r²SCAN+rVV10 run on self-standing TiO2(001) film of 6 cationic layers derived from the bulk brookite structure, indices based on a 9.2 × 5.4 × 5.1 Å unit cell, F substituted for 1 O per 50 Å² on each face, 2 F per O removed (remark: not checked against measurements) finished: surface stress along the 5.44 Å cell edge (tensile positive) = 1.77 N/m, surface stress component perpendicular to the 5.44 Å axis (positive in tension) = 0.62 N/m, magnitude of the surface shear stress along the 5.44 Å cell edge = 0.79 N/m